Simulation summary

B4PAs2Sb (space group No. 25) | MS1 | energy of formation: -0.05 eV per atom
ordered Zn0.2Hg0.8S0.8Te0.2 (space group No. 82) | MACE-MPA-0 (machine-learned potential) | energy of formation: -0.25 eV per atom
sodium tetraselenoantimonate (Na3SbSe4) (space group No. 121) | r2SCAN | energy of formation: -0.83 eV per atom
Sr2IrBiO6 (space group No. 2) | SevenNet-l3i5 (machine-learned potential) (remark: not the ground state) | energy of formation: -1.73 eV per atom